DFT results

Compound	Space group	System	Theory	Result	measured
ThFeSbN	P4/nmm	-	r2SCAN	highest magnetic moment on any atom 3.01 μB; magnetisation μ0M 0.00 T; energy by which FM order is favored over the best competing order -222 meV per magnetic atom	-
Sr2Rh9B6	P6/mmm	-	r2SCAN	density ρ 8.23 g/cm3; energy relative to competing phases -28 meV/atom; atomization energy per atom 5.84 eV per atom; Fermi-level density of states 0.22 per eV per atom	-
trigonal cesium gold selenide CsAu3Se2	No. 164	-	HSEsol	calculated band gap 2.51 eV	-
monoclinic Mg3Ba2Si2N6	No. 12	spin polarization neglected	r2SCAN	V/N 14.4 Å³/atom	-
trigonal CrFeBe4 intermetallic	No. 164	-	r2SCAN	shear modulus 163 GPa; E 347 GPa	-
tetragonal Na4CO4	No. 121	-	PBE	magnetization M 0.00 Bohr magnetons per atom	-
CeRe4B4	P42/n	-	r2SCAN	V/N 13.0 Å³/atom	-
hexagonal AlSrPO	No. 186	-	r2SCAN	magnetization M 0.00 Bohr magnetons per atom	-
cubic manganese cobalt boride MnCo2B	No. 225	-	PBE	calculated band gap 0.00 eV	-
orthorhombic Mo2Br3Cl3	No. 38	-	r²SCAN+U+rVV10	highest magnetic moment on any atom 2.12 μB; magnetisation μ0M 0.00 T; energy by which FM order is favored over the best competing order -136 meV per magnetic atom	-
hexagonal YMn3Fe2 intermetallic	No. 191	-	r2SCAN	V/N 16.5 Å³/atom	-
Fe5B2P	I4/mcm	-	PBE	formation energy per atom -0.39 eV per atom	-
hexagonal barium tantalum selenide BaTaSe3	No. 194	-	r2SCAN	density ρ 6.91 g/cm3; energy relative to competing phases -4 meV/atom; atomization energy per atom 5.04 eV per atom; Fermi-level density of states 0.26 per eV per atom	-
HfCoCuGa	P3m1	-	r2SCAN	highest magnetic moment on any atom 1.32 μB; magnetisation μ0M 0.22 T; absolute DOS spin polarization at EF 30 %; energy by which FM order is favored over the best competing order 11 meV per magnetic atom	-
hexagonal molybdenum mononitride (MoN)	No. 186	spin polarization neglected	r2SCAN	density ρ 8.45 g/cm3; atomization energy per atom 5.59 eV per atom; Fermi-level density of states 0.351 per eV per atom	MoN (hexagonal): density 9.2 g/cm³ (298 K)
rhombohedral K4ZnBi2 intermetallic	No. 166	-	PBE	formation energy per atom -0.38 eV per atom	-